DFT results

We ran DFT (r2SCAN) on an extra Rh atom in amorphous Ta2O5 (charge 0, mean over cells) (remark: a learned potential made the glass) and found that its Bader charge of Rh (at the start of migration) is 0.36 e, its net spin moment (at the start of migration) is 1 μB, its distance from Rh to its nearest atom (at the start of migration) is 2.11 Å and its strain energy of the glass (at the start of migration) is 0.85 eV.

When one excess Rh atom in amorphous carbon hydrogenated to 36 at.% H (defect charge 0, ensemble average over cells) is calculated with DFT (r2SCAN) (remark: the glass is a bond-switching model), the Bader charge of Rh (at the start of migration) is 0.32 e, the net spin moment (at the start of migration) is 1 μB, the distance from Rh to its nearest atom (at the start of migration) is 2.06 Å and the strain energy of the glass (at the start of migration) is -0.39 eV.

We ran r²SCAN on r²SCAN+rVV10 geometries on a surface Rh atom (bonded to 9 Rh, and to O of the adsorbate; 0.1 Å above the adsorbate-free surface's top heavy atom; one of 2 alike) beside the adsorbed product of the step OMe* → H2C=O* + H* (earlier: OMe is adsorbed alone) on adsorbate-free Rh(111) (adsorbate coverage of 1.01 per nm²) (remark: the product may have lower forms) and found that its Bader charge of Rh (ground state) is 0.13 e and its Bader charge of Rh (with the core hole, counting its charge) is 0.01 e.

When an extra Rh atom in phosphosilicate glass with one P to eight Si (defect charge +1, ensemble average over cells) is calculated with DFT (r2SCAN) (remark: the glass is a bond-switching model), the Bader charge of Rh (at the transition state of migration) is 0.74 e, the net spin moment (at the transition state of migration) is 2 μB, the distance from Rh to its nearest atom (at the transition state of migration) is 2.20 Å and the strain energy of the glass (at the transition state of migration) is 0.59 eV.

We ran DFT (r2SCAN) on Rh at the Ti position (Rh_Ti) in TiAlN2 (space group I4_1/amd) (ordered alloy) and found that its Bader charge of Rh is 0.79 e, its magnetic moment of Rh is 0.65 μB, its relaxation volume is 2.1 Å³ and its shortest Rh-N distance is 2.11 Å.